GGA-PBEsol run on 6-atom Au cluster on CH3-terminated Si(111), with one CH3 per top-layer Si atom, lowest form found, unreacted with the surface (remark: the same calculation in r2SCAN+rVV10 missed its lab check; may include a change of the surface itself; an atom lies within the surface; includes the cost of raising sunken adatoms to the surface; the intact adatom is only metastable; rests on an intact structure that is metastable against reacting with the surface) finished: average adatom–adatom binding energy per atom of the cluster, isolated-adatom reference (positive = attractive) = 1.08 eV
HSE06+D3(BJ)//r2SCAN+rVV10 run on a 2-atom Ti cluster on bare GaN(10-10), lowest form found, unreacted with the surface (remark: the same calculation in r2SCAN+rVV10 missed its lab check; the intact adatom is only metastable; rests on an intact structure that is metastable against reacting with the surface) finished: average adatom–adatom binding energy per atom of the cluster, isolated-adatom reference (positive = attractive) = 0.28 eV, single-atom removal energy, referenced to an isolated adatom on the surface = 0.56 eV
RPBE run on 5-atom manganese cluster on the (100) surface of copper, lowest form found, unreacted with the surface (remark: the same calculation in r2SCAN+rVV10 missed its lab check) finished: average adatom–adatom binding energy per atom of the cluster, isolated-adatom reference (positive = attractive) = 0.37 eV, single-atom removal energy, referenced to an isolated adatom on the surface = 0.44 eV, Eb = (E_slab + n E_atom − E_cluster/slab)/n = 2.52 eV, energy required to break up into separate 3- and 2-atom clusters on the surface = 0.69 eV
RPBE run on 5-atom zinc cluster on the (111) surface of rhodium, lowest form found, unreacted with the surface (remark: the same calculation in r2SCAN+rVV10 missed its lab check; a larger cell may hold a lower, longer shape) finished: average adatom–adatom binding energy per atom of the cluster, isolated-adatom reference (positive = attractive) = 0.07 eV, single-atom removal energy, referenced to an isolated adatom on the surface = 0.15 eV, formation energy per atom with respect to bulk metal = -0.57 eV, Eb = (E_slab + n E_atom − E_cluster/slab)/n = 1.31 eV, energy required to break up into separate 3- and 2-atom clusters on the surface = 0.19 eV
GGA-PBEsol run on adsorbed Mn cluster of size n = 2 on an isolated MoS2 monolayer with a 1/16 fraction of S vacancies in its top S plane, lowest form found, unreacted with the surface (remark: the same calculation in r2SCAN+rVV10 missed its lab check; each separated part has a vacancy of its own; the flat form isn't level) finished: average adatom–adatom binding energy per atom of the cluster, isolated-adatom reference (positive = attractive) = -0.91 eV, single-atom removal energy, referenced to an isolated adatom on the surface = -1.81 eV
rev-vdW-DF2 run on 3-atom Re nanocluster on β-Si3N4(10-10) whose surface holds 4.5 NH2 and 4.5 NH per nm², lowest form found, unreacted with the surface (remark: the same calculation in r2SCAN+rVV10 missed its lab check; may include a change of the surface itself; rests on an intact structure that is metastable against reacting with the surface) finished: average adatom–adatom binding energy per atom of the cluster, isolated-adatom reference (positive = attractive) = 3.22 eV, single-atom removal energy, referenced to an isolated adatom on the surface = 4.67 eV, formation energy per atom with respect to bulk metal = 4.28 eV, Eb = (E_slab + n E_atom − E_cluster/slab)/n = 3.80 eV
RPBE run on a 4-atom Sn cluster on TiN(111), with a full layer of O in the places of the next N, lowest form found, unreacted with the surface (remark: the same calculation in r2SCAN+rVV10 missed its lab check; an idealized termination) finished: average adatom–adatom binding energy per atom of the cluster, isolated-adatom reference (positive = attractive) = -0.07 eV, single-atom removal energy, referenced to an isolated adatom on the surface = 0.70 eV, Eb = (E_slab + n E_atom − E_cluster/slab)/n = 2.30 eV
GGA-PBEsol run on a 4-atom Bi cluster on Ir(111), lowest form found, unreacted with the surface (remark: the same calculation in r2SCAN+rVV10 missed its lab check) finished: average adatom–adatom binding energy per atom of the cluster, isolated-adatom reference (positive = attractive) = -0.14 eV, single-atom removal energy, referenced to an isolated adatom on the surface = -0.28 eV, Eb = (E_slab + n E_atom − E_cluster/slab)/n = 4.47 eV, energy required to break up into separate 2- and 2-atom clusters on the surface = -0.40 eV